Simulation summary

hexagonal LaFe2Ga9 [P6/mmm], neutral Fe vacancy defect (VFe), 24-atom cell; DFT-r2SCAN; DOS within ~0.4 eV of EF: 0.375 states/eV per atom
α-nickel(II) sulfide, (10-10) face, 11.8 Å film; DFT (LDA); DOS within ~0.2 eV of EF: 0.669 states/eV per atom
tetragonal SrMg2AuGa [I4mm], Mg-site Zn (ZnMg), 1 in 10; vdW-DF-C09; DOS within ~0.4 eV of EF: 0.558 states/eV per atom
orthorhombic H2MnOCl2 [Pnma]; DFT-HSE06; theoretical largest eigenvalue gap in the neighborhood of the Fermi level: 4.860 eV; theoretical energy gap between occupied and unoccupied states: 4.860 eV; largest local spin magnetic moment μ_spin: 4.389 Bohr magnetons
trigonal MgScGa [P31m], Ga-site Sn (SnGa) (next to 6 Mg and 3 Sc), 1 in 9; MS0 (remark: doubtful: it includes the strain energy of another functional's geometry); energy of substitution: 0.2 eV
monoclinic SrLa3Pd4As4 [C2/m]; DFT-PBEsol; atomic volume: 22 A^3/atom
monoclinic ordered PbS0.625Se0.375 [Cm], Se-site Sb (SbSe) (site 3 of 3), 11.1% Sb; DFT-r2SCAN; length of lattice vector a: 18.67 Å; lattice constant b: 4.286 Å; c: 14.19 Å; mean distance between the dopant and its 6 nearest neighbours: 3.078 Å; atomic volume change ΔΩ/Ω0: 0.175 %
Sr2CaPd4Sb3 [C222]; vdW-DF2; DOS within ~0.4 eV of EF: 0.461 states/eV per atom
hexagonal Ti2Ge [P63/mmc], (10-10) face, 11.6 Å film; r²SCAN+D3(BJ)+SOC; electron work function: 4.1 eV
MoSSe [R3m], sheet, 4 layers; r²SCAN+D3(BJ)+SOC; direction-averaged hole mass mh (harmonic mean): 0.777 m₀
cubic B4As3P [P-43m]; r²SCANh; theoretical band-gap energy: 1.9 eV
rhombohedral In7Te10 [R32], Te-site Mg (MgTe) (site 5 of 5), 1 in 20; DFT-HSE06 (remark: doubtful: a label or description may not fit the structure that was computed); theoretical largest eigenvalue gap in the neighborhood of the Fermi level: 0.909 eV; theoretical energy gap between occupied and unoccupied states: 0.909 eV
tetragonal CsAuS2 [P4/mbm]; PET-MAD-S 1.6 (machine-learned potential); bulk modulus B0: 28 GPa
tetragonal Mn2FeCo [I-4m2], (100) face, 5.2 Å film; MEAM (force field); surface energy: 1.9 J/m2
monoclinic Y8FeGa2 [C2/m]; DFT-r2SCAN; DOS within ~0.4 eV of EF: 0.851 states/eV per atom
cubic SrCaSn [F-43m], (110) face, 8.2 Å film; WC; IP: 3.3 eV
cubic YSn3; DFT-r2SCAN; atomic volume: 26 A^3/atom
cubic V6CrGe [Pm-3], neutral vanadium antisite on the Cr site, 32-atom cell, from the pure elements; PET-OMat-S (machine-learned potential); formation enthalpy: 0.1 eV
tetragonal Ag3Cu [P4/nmm]; DFT-r2SCAN; E_form: 0.0 eV/atom
tetragonal MgB2S4 [I4/m], (101) face, 12.3 Å film; DFT-PBEsol; surface energy: 0.4 J/m2
orthorhombic HfPTe [Immm], (100) face, 10.8 Å film; DFT-HSE06; CBM depth below vacuum: 4.4 eV
cubic K2NaIrH6 [Fm-3m], Ir-site Ti (TiIr), 1 in 4; BLYP (remark: doubtful: it includes the strain energy of another functional's geometry); energy of substitution: 1.9 eV
hexagonal MnNi3 [P63/mmc], (0001) face, 4.0 Å film; r²SCAN+rVV10; electron work function: 4.7 eV
SrPtGa3 [C2/c], Li substituting for Ga (5-fold site), 1 in 18; PET-MAD-S 1.6 (machine-learned potential); energy of substitution: 0.7 eV
TiTaW2 [P4mm], neutral Ti vacancy, 32-atom cell; DFT-r2SCAN; average outward relaxation of the first-neighbor shell around the defect: -0.036 Å; maximum host-atom displacement: 0.153 Å
Mg5Cu4Zn [P4/mmm], (101) surface, 9.2 Å film; optPBE-vdW (remark: doubtful: the differences between the cells may be largely numerical noise or rounding); electron work function: 4.0 eV
CdHg3Te4 [Pmn21]; DFT-r2SCAN; E_form: -0.3 eV/atom
rhombohedral YScAsSe [R3m], neutral Y vacancy defect (VY), 52-atom cell; DFT-r2SCAN; average outward relaxation of the first-neighbor shell around the defect: 0.047 Å; maximum host-atom displacement: 0.150 Å
Nb7Mo [P4/mmm]; mBEEF; DOS within ~0.4 eV of EF: 1.250 states/eV per atom
YMn2PN [Cmcm], (100) surface, 7.1 Å film; DFT-r2SCAN; DOS within ~0.2 eV of EF: 0.486 states/eV per atom; degree of spin polarisation around EF: -6.61 %; largest local spin magnetic moment μ_spin: 3.197 Bohr magnetons
tetragonal Na2AgCl3 [I4/mmm], (001) face, 8.3 Å film; N12-SX; theoretical lowest direct bandgap: 4.812 eV
orthorhombic ScTiN [Pnma], (010) face, 9.4 Å film; DFT-r2SCAN; surface energy: 2.1 J/m2